First-principles data

AuAg$_2$CsS$_2$ in #12 by r2SCAN+rVV10 -> m$_e$* (5° from [101]) 0.40 m0, m$_e$* along b 0.58 m0, m$_e$* (30° from [10−1]) 0.73 m0
In$_5$AgSe$_8$ in #111 by r2SCAN+rVV10 -> ab-plane effective electron mass 0.13 m0, electron effective mass along [001] 0.15 m0
CaNi(AsO4)(OH) in P212121 by r2SCAN+U -> electron effective mass along [001] 0.48 m0, electron effective mass along [100] 0.48 m0, m$_e$* along b 0.54 m0
Ac$_2$InS$_5$H in #36 by r²SCAN -> electron effective mass along [100] 0.25 m0, electron effective mass along [001] 0.32 m0, m$_e$* along b 0.58 m0
VTlSbI$_6$ in #149 by r2SCAN+U+rVV10 -> ab-plane effective electron mass 0.93 m0, electron effective mass along [001] 0.59 m0
Rb$_3$LiPa$_3$S$_8$ in R-3m by r2SCAN+rVV10 -> ab-plane effective electron mass 19 m0, electron effective mass along [001] 38 m0
MgNpBr6 in C2/m by r2SCAN+rVV10 -> electron effective mass along [101] 2.8 m0
Ti(HAsO$_4$)$_2$·H$_2$O in #14 by r2SCAN+rVV10 -> m$_e$* along b 2.5 m0, electron effective mass along [100] 2.5 m0